| Formula | Case | Functional | Remark | Solution energy relative to rock-salt SrO and monoclinic ZrO2 [eV per Sr] | Unsigned change in vacuum-level step relative to the undoped film [eV] |
|---|---|---|---|---|---|
| unsupported 6-cation-layer ZrO2 (111) slab cleaved from the monoclinic P21/c phase | clean surfaces, 1 Sr substituting for Zr and 1 O vacancy per 49 Å² cell, dopants in the central layers | LDA on r2SCAN+rVV10 geometries | not checked against measurements | 1.355 | 0.28 |